compound, symmetry, system, functional, remark, result
ordered Hf0.5Zr0.5SSe0.5Te0.5, #8, 1 + 1 superlattice, DFT-r2SCAN, -, electronic DOS in a window of about ±0.4 eV centered on the Fermi energy 0.156 states/eV per atom
ZnAl2S4 (zinc thioaluminate), -, "free-standing 2D crystal, two layers, parallel, S over Al", DFT (LDA), doubtful, work function 3.44 eV
CsSnClIBr, #47, 2 + 2 superlattice, DFT-PBEsol, -, Br–neighbour distance averaged over the 2 closest atoms 3.051 Å
ordered Sc0.5Al0.5N, #12, -, DFT-PBEsol, -, mean atomic volume 9.9 Å3/atom
SrNaInHg intermetallic, #129, 1 + 1 superlattice, DFT (LDA), -, electronic DOS in a window of about ±0.4 eV centered on the Fermi energy 0.635 states/eV per atom
cobalt nickel phosphide CoNiP2, #164, -, SevenNet-0 (machine-learned potential), -, G_VRH 37.50 GPa; Young's modulus (Voigt–Reuss–Hill average) 106.2 GPa; elastic constant C11 305.4 GPa; elastic constant C12 258.7 GPa; elastic constant C13 154.8 GPa; elastic constant C33 234.1 GPa
Pb2CSn, #156, -, rSCAN, doubtful: it includes the strain energy of another functional's geometry, heat of formation 0.76 eV/atom
ordered Zr0.5Ti0.5Br, -, "free-standing 2D crystal, two layers, parallel, Br over a hollow", PBE+D3(BJ), doubtful, work function 4.11 eV
vanadium tin sulfide VSnS4, #10, -, PBE+D3(BJ), -, mass density 4.233 g/cm³; average nearest-neighbour interatomic distance 2.407 Å; lattice parameter a 5.418 Å; unit-cell edge length b 3.442 Å; cell parameter along the c axis 6.268 Å; interaxial angle β in the conventional cell 90.80 degrees
Fe2Co2NiPt intermetallic, #99, 1 + 1 superlattice, DFT-PBE, -, electronic DOS in a window of about ±0.4 eV centered on the Fermi energy 1.111 states/eV per atom; spin polarisation near the Fermi level -60.05 %; largest local magnetic moment (spin contribution) 2.705 μ_B
Pb2GeSi, P-4m2, -, SevenNet-0 (machine-learned potential), -, mean atomic volume 32.6 Å3/atom
ordered Cs0.5K0.5AlF4, #115, 2 + 2 superlattice, DFT-r2SCAN, -, mean atomic volume 17.2 Å3/atom
LaGdPt2Bi2 intermetallic, #115, 1 + 1 superlattice, PET-OMat-S (machine-learned potential), -, bulk elastic modulus 82 GPa
PtAu intermetallic, #65, 1 + 1 superlattice, MACE-MPA-0 (machine-learned potential), -, mean atomic volume 16.9 Å3/atom
RuPtNi2Ge4, Pm, -, DFT-PBEsol, -, heat of formation -0.38 eV/atom
Ge2SbScSe5, -, "free-standing 2D crystal, two layers, turned 180°, Se over a deeper Se", rev-vdW-DF2, doubtful, work function 4.24 eV
MoTe2 (molybdenum ditelluride), -, "free-standing 2D crystal, two layers, parallel, Te over Te", HSE06@PBE, -, ionization potential 4.95 eV
BaEuCoAgAs2, Pmm2, 1 + 1 superlattice, DFT-PBEsol, -, heat of formation -0.61 eV/atom
BN, -, "sheet, two layers, parallel, N over B", rev-vdW-DF2, -, bilayer E_bind per unit area 0.323 J/m²
ordered Be4CuMg0.5Cd0.5, #115, 2 + 2 superlattice, DFT-PBEsol, doubtful: it includes the strain energy of another functional's geometry, heat of formation 0.01 eV/atom
PdPtGeSi, Pm, 1 + 1 superlattice, PET-OMat-S (machine-learned potential), -, heat of formation -0.53 eV/atom
half-Heusler TiNiGe, F-43m, -, GW (G₀W₀@PBE), -, calculated E_g 0.98 eV
niobium tungsten aluminum carbide NbWAlC, #186, -, DFT-PBEsol, -, electronic DOS in a window of about ±0.4 eV centered on the Fermi energy 0.418 states/eV per atom
cesium sodium telluride CsNaTe, #129, -, PBE+D3(BJ), -, heat of formation -1.04 eV/atom